According to HSE06, a neutral Zr-on-Ga antisite in Zr4CuGa in I422 (24-atom cell) has a mean density of states in a window of roughly ±0.4 eV centred on E_F of 0.750 states/eV per atom. At the WC level, the Al_{Ge} defect (site 4 of 8) in C1 Ge8 Sn1 in Cm, no. 8 (1 in 24) shows a mean density of states in a window of roughly ±0.4 eV centred on E_F of 0.138 states/eV per atom. At the r²SCAN+SOC level, Bi1 Pt2 Y2 in P4/mbm, no. 127 (remark: doubtful) shows a mean density of states in a window of roughly ±0.4 eV centred on E_F of 0.404 states/eV per atom. According to r²SCAN+SOC, As1 Sc4 Te3 in I4/mmm, no. 139 has a mean density of states in a window of roughly ±0.4 eV centred on E_F of 0.583 states/eV per atom. At the PBEsol level, the Li_{Pt} defect in B1 Pt2 in P63/mmc, no. 194 (6.25% Li) shows a mean density of states in a window of roughly ±0.4 eV centred on E_F of 0.447 states/eV per atom. According to r²SCAN, a neutral Re-on-Sc antisite (next to 12 Re, 1 Sc and 3 U) in Sc3URe8 in P3m1 (36-atom cell) has a mean density of states in a window of roughly ±0.4 eV centred on E_F of 0.864 states/eV per atom, a spin polarisation of the electronic states near the Fermi level of 6.20 %, a total magnetic moment per cell of 5.189 μ_B and a largest atomic spin magnetic moment of 1.648 μ_B. At the r²SCAN level, Cu7 La1 O12 in Im-3, no. 204 shows a mean density of states in a window of roughly ±0.4 eV centred on E_F of 0.379 states/eV per atom. At the PBEsol level, a neutral Co vacancy in Hf2CoNiSi2 in R3m (24-atom cell) shows a mean density of states in a window of roughly ±0.4 eV centred on E_F of 0.756 states/eV per atom, a total magnetic moment per cell of 0.000 μ_B and a largest atomic spin magnetic moment of 0.000 μ_B. According to PBEsol, the Sn_{Ga} defect (site 2 of 2) in Cu1 Ga2 Rh4 Zn1 in P4/mmm, no. 123 (1 in 8) has a mean density of states in a window of roughly ±0.4 eV centred on E_F of 0.610 states/eV per atom. According to r²SCAN, the K_{Ba} defect in ordered Ba0.5Sr0.5Ge in Pmc21, no. 26 (1 in 8) has a mean density of states in a window of roughly ±0.4 eV centred on E_F of 0.326 states/eV per atom. According to HSE06, BaLaRu2Ge2 in P4mm has a mean density of states in a window of roughly ±0.4 eV centred on E_F of 0.505 states/eV per atom. At the SOGGA level, the neutral V_{In} defect in In1 Ni9 Sn2 in P4/mmm, no. 123 (48-atom cell) shows a mean density of states in a window of roughly ±0.4 eV centred on E_F of 1.122 states/eV per atom, a spin polarisation of the electronic states near the Fermi level of -20.46 %, a total magnetic moment per cell of 5.696 μ_B and a largest atomic spin magnetic moment of 0.372 μ_B.